Simulation summary

PBEsol on HSE06 geometries run on α-alumina, Wᵢ center, charge +2, spin 1, about S6 symmetry, nucleus: Al with 6 O at 1.78 to 2.18 Å, 2.31 Å from the atom with the most spin, mean of 2 alike (remark: the isotropic part lacks core polarization) finished: isotropic hyperfine parameter a for ²⁷Al = -20.0 MHz, ²⁷Al dipolar hyperfine coupling b (A_∥ = a_iso + 2b) = 0.48 MHz
PBEsol ΔSCF on r2SCAN+rVV10 geometries run on pristine (-111) facet of m-ZrO₂, F atom (bonded to Zr of the surface) of reacted ClF3 (split into ClF (on O and Zr) and 2 × F (on Zr)), coverage 0.75 per nm² (remark: not checked against measurements; other products may be lower) finished: core-level F 1s binding-energy shift relative to F bonded to Cl in gaseous ClF₃, a mean over 3 such atoms = -4.42 eV
PBEsol ΔSCF on HSE06 geometries run on SiO₂/Al₀.₂₅Ga₀.₇₅N (polar faces), Al atom (bonded to 1 H at 1.73 Å and 4 N at 1.93 to 1.97 Å; bonded to the added H; 4.0 Å into the Al0.25Ga0.75N from the interface at the N face (000-1) of Al0.25Ga0.75N) at interstitial H (charge -1; 4.5 Å into the Al0.25Ga0.75N from the interface at the N face (000-1) of Al0.25Ga0.75N) in a stack (remark: atoms' shifts narrowly missed their lab check; one small model of the interface; the frozen core made Al's shifts 12% off in test molecules) finished: Al 2p binding energy minus its average over interior sites of the Al₀.₂₅Ga₀.₇₅N without the defect = -0.67 eV, initial-state component of the Al 2p binding-energy shift, referenced to the average peak position inside the pristine Al₀.₂₅Ga₀.₇₅N = -0.63 eV, final-state contribution to the Al 2p binding-energy shift relative to the mean line inside defect-free Al₀.₂₅Ga₀.₇₅N = -0.04 eV
binary-encounter-Bethe (BEB) theory on G0W0 levels//ωB97X-D3(BJ) run on gaseous PF2, name: phosphorus difluoride (remark: not checked against measurements) finished: 70 eV total electron ionisation (EI) cross-section = 5.10 Å², 100 eV total electron ionisation (EI) cross-section = 5.26 Å², 200 eV total electron ionisation (EI) cross-section = 4.58 Å², 500 eV total electron ionisation (EI) cross-section = 2.91 Å², 1000 eV total electron ionisation (EI) cross-section = 1.82 Å²
r2SCAN with HSE06 band edges run on cubic boron nitride, Agᵢ center (remark: a lower state may be missing; not converged with the cell's size; the guest may have taken a host atom's site; such peaks were too low in GaN) finished: PL peak position for radiative hole capture by the -1 charge state = 2.43 eV
DFT (PBEsol) run on ZB AlN containing 8.33% calcium and 8.33% tin (cation basis), stress-free, one quasi-random Al40Ca4Sn4N48 cell (remark: not checked against measurements) finished: a-axis lattice constant = 4.488 Å
hybrid DFT (HSE06) run on interstitial O atom in the vicinity of the a-HfO₂/a-Al₂O₃ interface, 5.1 Å into the amorphous Al2O3 from interface 2, bonded to 2 O at charge +2, bonded to 3 Al at charge -2 (remark: one site in one model; a metastable level; the glass itself may hold the carrier; includes a wider rearrangement of the stack; the defect moves or rebonds away from this site; not converged with the cell's size; this method missed its lab check; includes rebonding) finished: vertical charge transition level above the VBM of amorphous HfO₂ (charge -1 → -2) = 3.81 eV, ionic relaxation energy in charge state -2 after a vertical transition from charge state -1 = 3.31 eV, offset ΔQ of the potential energy minima in the configuration coordinate diagram, -1/-2 = 15.4 amu^½ Å
HSE06-D3(BJ)//r2SCAN+rVV10 run on Si(001)-(2×1):H at −3.0% in-plane strain, neutral S atom on Si's site, 2.22 nm² cell (remark: r2SCAN+rVV10 missed its lab check; a carrier lies partly on the slab's underside; includes a rearrangement of the surface; its electronic state is in doubt; other bonds change too; the dopant has lost some of that site's bonds) finished: segregation energy, ninth to third atomic layer between the dimer rows, negative values favorable = -0.07 eV
r2SCAN ΔSCF run on amorphous In-Ga oxide (In:Ga = 1:2), O atom (neighbours Ga at 1.86 Å (which has 4 O), Ga at 1.87 Å (4 O), In at 2.10 Å (4 O)), defect-free, quenched sample 7 (remark: not checked against measurements; a learned potential made the glass) finished: ΔBE(O 1s) relative to the O mean in the defect-free film = 0.07 eV
r2SCAN+rVV10//rev-vdW-DF2 run on surface reaction SiCl₂_ad → SiCl_ad + Cl_ad on Si-terminated CoSi₂(111) in the presence of 10.8 coadsorbed O per nm², 1.12 nm² cell (remark: the same calculation in rev-vdW-DF2 missed its lab check on clean surfaces' barriers; the layer has a lower arrangement that the search missed; the surface itself rearranges; the layer rearranges into a lower form than its reference; may include a further rebuilding of the surface; only an estimate, as no saddle converged) finished: TS energy vs. gas-phase reactant = -2.15 eV, change in apparent activation energy relative to the clean surface, both measured from the gas phase = -0.20 eV
harmonic transition-state theory on optB88-vdW//rev-vdW-DF2 run on HCOOH* dissociation to CHOH* and O* on the Ir(111) surface with 1.9 preadsorbed EtCp ligands per nm², 1.61 nm² cell (remark: the same calculation in rev-vdW-DF2 missed its lab check on clean surfaces' barriers; any barrier to entering the layer is left out) finished: log10 of the probability of reaction per impinging gas molecule at 300 °C, provided the layer does not block it = -6.3
LAK on r2SCAN geometries run on amorphous indium-gallium oxide (1:5 In:Ga), O atom (bonded to 1 In and 2 Ga; 2.79 Å from the defect) at an O vacancy (charge +2; the missing O was bonded to 3 Ga; nearest metals Ga at 2.2 Å, Ga at 2.6 Å, Ga at 2.9 Å, Ga at 3.1 Å and Ga at 3.1 Å) (remark: such values missed their lab check; a learned potential made the glass) finished: ¹⁷O quadrupole coupling constant (C_Q) = 5.39 MHz